DFT results

Crystal & Space group & Case & Method & Remark & net magnetic moment μ [μB/atom] \\
\hline
MnVSe$_3$ & P2$_1$/m & (001) plane strained biaxially by +0.75% & r2SCAN+rVV10 & - & 0.0 \\
Co$_6$PtGe$_4$ & P3m1 & (0001) plane strained biaxially by +3% & HSE06 & doubtful: this method may have relaxed the cell to another structure than the given one & 0.9 \\